First-principles data

Compound & Space group & Theory & a-axis length [Å] & c-axis lattice parameter [Å] & Crystal density [g/cm^3] & Nearest-neighbor distance averaged over all atoms [Å] \\
\hline
AuAg3 & P-6m2, #187 & r²SCAN & 2.905 & 9.522 & 12.43 & 2.899 \\